Computed values

polar orthorhombic hafnia in Pca21, Zr_Hf-Ti_Hf, Q = -2, S = 1, ~C1
functional: r²SCAN on HSE06 geometries
remark: the electron may be partly the host's own
summed spin population Σρ(Hf): 0.14 electrons
summed spin population Σρ(O): 0.27 electrons
summed spin population Σρ(Ti): 1.57 electrons
summed spin population Σρ(Zr): 0.02 electrons

HfZrO4 (HZO) in Pc, W_Hf-N_O, polar orthorhombic phase, Hf and Zr in alternate (001) planes, charge -1, spin 1, on the O site with 2 Hf and 2 Zr at a mean 2.19 Å, about C1 symmetry
functional: r²SCAN on HSE06 geometries
summed spin population Σρ(Hf): 0.04 electrons
summed spin population Σρ(N): 0.07 electrons
summed spin population Σρ(O): 0.34 electrons
summed spin population Σρ(W): 1.44 electrons
summed spin population Σρ(Zr): 0.10 electrons